{"compound": "Ta2FeSi2", "space_group": "Immm", "method": "a learned potential, on a structure that the potential relaxed and DFT didn't", "mean atomic volume of the structure optimised with a machine-learned potential and not with DFT [Å³ per atom]": 13.93, "energy of formation ΔEf from a machine-learned interatomic potential at the geometry optimized with that potential rather than DFT [eV atom⁻¹]": -0.537, "ML-potential decomposition energy (negative if stable, structure relaxed by the potential and not by DFT) [meV atom⁻¹]": 27}
{"compound": "LiBS2O8", "space_group": "P-4", "method": "QSGW", "theoretical electronic band gap [eV]": 12.2}
{"compound": "FeCl", "space_group": "#216", "method": "r2SCAN+U+rVV10", "enthalpy of formation [eV atom⁻¹]": -0.3}
{"compound": "FeBa2O3", "space_group": "#164", "method": "r2SCAN+U", "theoretical electronic band gap [eV]": 2.3}
{"compound": "K4Mn3F12", "space_group": "P2/m", "method": "r2SCAN+U", "remark": "the magnetic order is undecided", "maximum local magnetic moment [μ_B]": 4.19, "volume magnetization μ0M [T]": 0.00, "energy by which FM order is favored over the best competing order [meV per magnetic atom]": -19}
{"compound": "Sn2CaBrCl5", "space_group": "#38", "method": "r2SCAN+rVV10", "enthalpy of formation [eV atom⁻¹]": -1.7}
{"compound": "AlCrF5", "space_group": "Cmmm", "method": "r2SCAN+U", "theoretical minimum direct energy gap [eV]": 3.35}
{"compound": "WAg4O4", "space_group": "#216", "method": "r²SCAN", "mass density [g cm⁻³]": 6.35, "signed distance to the hull of all other phases (positive above) [meV atom⁻¹]": 98, "cohesive energy [eV atom⁻¹]": 4.42}
{"compound": "ReW4Si3", "space_group": "#140", "method": "r²SCAN", "enthalpy of formation [eV atom⁻¹]": -0.1}
{"compound": "AuAg2I3", "space_group": "#36", "method": "HSE", "theoretical minimum direct energy gap [eV]": 2.72}
{"compound": "Li6CoAl3", "space_group": "Pmm2", "method": "GGA-PBE", "net magnetic moment μ [Bohr magnetons per atom]": 0.1}
{"compound": "NbBO6Te", "space_group": "#4", "method": "the Bethe-Salpeter equation (on r2SCAN's bands)", "BSE binding energy of the lowest singlet exciton [eV]": 1.196, "splitting between the lowest singlet and the lowest bright exciton [meV]": 570, "singlet–triplet energy gap ΔEST [meV]": 76.7}
{"compound": "Hf3Zr2Ge3", "space_group": "P63/mcm", "method": "r²SCAN", "V/N [Å³ per atom]": 19}
{"compound": "TiFeO2", "space_group": "#166", "method": "r2SCAN+rVV10", "mass density [g cm⁻³]": 5.80, "signed distance to the hull of all other phases (positive above) [meV atom⁻¹]": 574, "cohesive energy [eV atom⁻¹]": 5.85, "electronic density of states at the Fermi level N(EF) [per eV per atom]": 0.56}
{"compound": "Y2Mg3N4", "space_group": "P3m1", "method": "r²SCAN", "mass density [g cm⁻³]": 4.19, "signed distance to the hull of all other phases (positive above) [meV atom⁻¹]": 58, "cohesive energy [eV atom⁻¹]": 4.94}
{"compound": "LuOBr", "space_group": "#198", "method": "HSEsol", "enthalpy of formation [eV atom⁻¹]": -2.9}
{"compound": "ZnCsSb", "space_group": "#194", "system": "element: Cs", "method": "PBEsol, harmonic", "Cs RMS thermal displacement per Cartesian direction at 298 K from PBEsol [Å]": 0.163}
{"compound": "Au2MnMg", "space_group": "#225", "method": "r²SCAN", "enthalpy of formation [eV atom⁻¹]": -0.5}
{"compound": "Ni4LaF12", "space_group": "#204", "method": "r²SCAN", "net magnetic moment μ [Bohr magnetons per atom]": 0.0}
{"compound": "Al3BO6", "space_group": "#1", "method": "r²SCAN", "mass density [g cm⁻³]": 3.70, "cohesive energy [eV atom⁻¹]": 6.46}
{"compound": "MgCO3", "space_group": "Pnma", "method": "GGA-PBE", "enthalpy of formation [eV atom⁻¹]": -2.0, "measured": "MgCO3 (R-3c): formation enthalpy = -261.7 kcal/mol (298 K)"}
{"compound": "GaRhZr", "space_group": "#189", "method": "GGA-PBE", "incompressibility [GPa]": 147}
{"compound": "FeMnSr2O6", "space_group": "#225", "method": "r2SCAN+U", "maximum local magnetic moment [μ_B]": 3.60, "volume magnetization μ0M [T]": 0.78, "magnitude of the spin polarisation P at the Fermi energy [%]": 22, "energy by which FM order is favored over the best competing order [meV per magnetic atom]": 38}
{"compound": "Ni8As", "space_group": "#139", "method": "GGA-PBE", "maximum local magnetic moment [μ_B]": 0.41, "volume magnetization μ0M [T]": 0.31, "magnitude of the spin polarisation P at the Fermi energy [%]": 54, "energy by which FM order is favored over the best competing order [meV per magnetic atom]": 10}